First-principles data

[r2SCAN+rVV10//rev-vdW-DF2] sublimation 1/2 Ga2(mmp)2Cl4(s) → GaC5Cl2H11O2(g), molecular crystal, SG P21/c, 2 f.u./primitive cell (remark: the same calculation in rev-vdW-DF2 missed its lab check on differences between like compounds): E_sub (no ZPE or thermal corrections) = 162.8 kJ/mol, enthalpy of sublimation at 298 K = 156.9 kJ/mol
[ωB97M-V//ωB97X-D3(BJ)] dipolar dissociation (DD) channel e⁻ + RhH(CO)₄ → H⁻ + [Rh(CO)₄]⁺ + e⁻ (gas phase) (remark: not checked against measurements; far from the other functionals): thermodynamic threshold (T = 0 K) = 8.55 eV
[vdW-DF2] AlMe3 adsorbed on bare β-Mo2N(001), non-dissociative adsorption, θ = 0.69 nm⁻² (remark: the same calculation in r2SCAN+rVV10 missed its lab check; the surface is metastable, as it has a lower form): adsorption energy relative to ½ Al2Me6 = -1.04 eV
[ωB97X-D3(BJ)] gaseous Pt(CH3O)(CH3)2Cp: electric dipole moment = 3.40 D
[r2SCAN] O vacancy occupied by a single H atom in amorphous In-Ga-Zn-O (In:Ga:Zn = 2:1:3) (remark: a learned potential made the glass; not checked against measurements; in r2SCAN it would probably ionise first at some sites): spread (1σ) over sites in the smallest single-hop diffusion barrier of H among the cations, charge state +1 = 0.77 eV, site-to-site standard deviation of the minimum single-hop barrier from metal-bound H to a hydroxyl, q = +1 = 0.30 eV
[RPBE//rev-vdW-DF2] H2O adsorbed on Ni/Si-terminated NiSi(010) (axes b < a < c) (remark: the same calculation in rev-vdW-DF2 missed its lab check): chemisorption or physisorption energy (negative if bound) = -0.15 eV
[transition-state theory on r2SCAN+rVV10] amorphous Si₃N₄, surface groups: 4.3 NH₂/nm² + 4.3 NH/nm², reaction N-H* + HfCp(NMe2)3 → N-Hf(C5H5)(NMe2)2* + HNMe2 (HfCp(NMe2)3 = (cyclopentadienyl)tris(dimethylamido)hafnium) at a full inhibitor layer of butyltrihydroxysilane (bound by Si(nBu)(OH)3 + NH2* → SiC4H11O3* + NH3; 3.4 per nm²), less one molecule per cell,, A = 1.16 nm², P = 10 Pa (remark: not checked against measurements; an unconfirmed saddle; its edge-sharing tetrahedra may be unusually reactive; one patch of a glass that a learned potential made; the reference layer relaxed to a lower form; the slab has a lower form; with estimated vibrations): log10(r_net / s⁻¹) per site at 150 °C, competing reactions neglected = -18.9, log10(r_net / s⁻¹) per site at 250 °C, competing reactions neglected = -16.1, log10(r_net / s⁻¹) per site at 350 °C, competing reactions neglected = -14.2
[LDA] polar Pca2₁ phase of HfO₂ with 3.12 cat.% Ba and compensating vacancies on 1.56% of O sites, biaxially strained (+2%) (001) film, one Hf₃₁BaO₆₃ special quasi-random supercell, monodomain state, direction 1 the long axis and direction 3 the polar axis, with P measured from fluorite (remark: not checked against measurements): elastic stiffness constant C11 = 309 GPa, elastic stiffness constant C22 = 359 GPa, elastic stiffness constant C33 = 345 GPa, elastic stiffness constant C23 = 110 GPa, elastic stiffness constant C13 = 92 GPa, elastic stiffness constant C12 = 99 GPa